Simulation summary

Fe6NbGe6 (space group P6/mmm), without spin polarization | revPBE | E − EFM (reference started ferromagnetic) 230.2 meV per Fe atom
GaScO3 (space group R32) | revPBE | formation enthalpy -2.51 eV/atom
GaInY2N4 (space group R3m) | PBE | computed lowest direct bandgap 1.254 eV
ordered Ge0.25Si0.75O2 (space group C2/m), +3% biaxial strain parallel to (100) | PBE0@PBE | computed E_gap 5.67 eV
CrNbSi (space group P-62m), under uniaxial strain of +0.8% in the [11-20] direction | PBE | DOS within ~0.2 eV of EF 0.550 states/eV per atom | strain energy per atom 0.659 meV atom⁻¹ | uniaxial stress (tension positive) 2.096 GPa
Ba2SnPbO6 (space group P4/mmm), at 10 GPa | HSEsol (remark: doubtful: the step to a band edge, which was taken from another method's bands, may not hold here) | computed lowest direct bandgap 1.974 eV
Sn2Ge3SSe4 (space group Cm), +1% equibiaxial strain in (001), other strain components zero | PBEsol | strain energy per atom 1.676 meV atom⁻¹ | mean in-plane normal stress in the tension-positive convention 1.248 GPa
ZnCd2S2Se (space group P3m1), under uniaxial strain of +3.6% in the [11-20] direction | PBE | volume per atom 25.5 Å^3/atom